| Crystal | Case | Method | Remark | Harmonic freq. (intensity-weighted avg.) [cm^-1] | Harmonic wavenumber with deuterium substituted for hydrogen [cm^-1] |
|---|---|---|---|---|---|
| a-SiO2 with 4.1 surface OH sites per nm² | band of the O-H stretch of hydrogen-bonded OH bonded to Si (the higher in wavenumber of 2 such; 2 modes per cell) at the reacting site before the step O-H* + (O)2Hf(C5H5)(NMe2)* → (O)3Hf(C5H5)* + HNMe2 (earlier: HfCp(NMe2)3 binds at O-H and loses NMe2 as HNMe2, then the grafted group loses NMe2 as HNMe2 to another O-H), lateral cell size 1.5 nm² | r2SCAN+rVV10 | such values missed their lab check in r2SCAN+rVV10; one small patch, and a learned potential made the glass | 3612 | 2632 |